Calculated properties

alpha-cristobalite SiO2 (101) surface, single silanol coverage 4.9 /nm², reaction O-Co(C5H5)* + H2 → O-CoH* + CpH (co-reactant's ligand exchange; following O-H* + CoCp2 → O-Co(C5H5)* + CpH; the grafted Co is bonded to one O and one OH of the surface), surface cell area 1.63 nm² | ωB97M-V//r²SCAN+rVV10 (remark: not checked against measurements; the reference surface isn't in its lowest form) | desorption energy of the gaseous product 0.43 eV